Simulation summary

- AgCu7 (R-3m, No. 166): EAM (force field) bulk modulus 120 GPa
- C2H8CdI2N4O2 (P2_1/c, No. 14): SevenNet-l3i5+D3(BJ) (machine-learned potential) bulk modulus 13 GPa